DFT results

crystal	space group	case	theory	remark	result
In3Se4	Fd-3m	-	PET-MAD-S 1.6 (machine-learned potential)	-	bulk modulus 53 GPa
PtPdLa₂Si₂	Pc, no. 7	-	GGA-PBEsol	-	volume 21.6 Å³/atom
SnBaO₂	Pmmn, no. 59	-	HSE	-	theoretical band gap 2.16 eV
CdSn4Se5	I4	neutral Se vacancy (next to 1 Cd and 5 Sn), 30-atom cell	MN15	doubtful	theoretical widest gap near the Fermi level 1.605 eV; theoretical gap between filled and empty levels 1.605 eV
Ru₂YCP(100) surface	Cmcm, no. 63	3.7 Å film	r2SCAN+SOC	doubtful: it includes the strain energy of another functional's geometry	surface energy 1.94 J/m2
Ga₆Se₅S	-	sheet	HSE	doubtful	electron affinity 3.38 eV
perovskite VScO₃(001) surface	-	7.5 Å film	r2SCAN+rVV10	-	magnetic moment 0.40 μB/atom
K2Rb2CdP2	R3m	-	GGA-PBEsol	doubtful	static dielectric constant 8.7